First-principles data

CoNiRh [Imm2] by r2SCAN + spin-orbit coupling => magnetocrystalline anisotropy constant 2.50 MJ/m³, E_MCA 0.28 meV per magnetic atom, magnetic anisotropy field H_K 5.2 T, magnetic hardness parameter κ 1.45, upper bound on (BH)_max 296 kJ/m³, spin contribution to the magnetization 1.22 T
Sr(NO2)2·H2O [P21] by r²SCAN => closest H–O contact distance 0.98 Å, closest N–O contact distance 1.24 Å, closest Sr–O contact distance 2.54 Å
magnesium titanium boride MgTiB4 [P6/mmm] by r²SCAN => calculated bandgap energy 0.00 eV
V3Rh5Pd [P63/mcm] by r²SCAN => electronic density of states at the Fermi level N(E_F) 0.84 per eV per atom
YZn3 intermetallic [Pnma] by r²SCAN => closest Zn–Zn contact distance 2.54 Å, closest Y–Zn contact distance 2.97 Å
rubidium iron selenide Rb2FeSe2 [Ibam] by r2SCAN+rVV10 => electron effective mass for density of states calculations 6.1 m_e, N_C (300 K) 3.8e+20 cm⁻³, separation between the lowest conduction band and the next one of the same spin 0.00 eV, valence-band hole effective mass 31 m_e, hole DOS mass m_dh 16 m_e, 300 K effective density of valence-band states N_V 1.7e+21 cm⁻³
calcium cobalt platinum oxide Ca2CoPtO6 [P-1] by r2SCAN+U => DOS at E_F with SOC 0.50 per eV per atom
strontium ruthenium nitride Sr5Ru2N7 [P-1] by r²SCAN => electron effective mass along an axis tilted 7 degrees from [101] 2.1 m_e, electron effective mass along an axis tilted 8 degrees from [110] 4.7 m_e, electron effective mass along an axis tilted 2 degrees from [1−1−1] 12 m_e